Computed values

r2SCAN run on Mn3Al3SiGe2 (Amm2, No. 38) finished: total energy with respect to the Fmm2-ordered phase = -0.020 meV per atom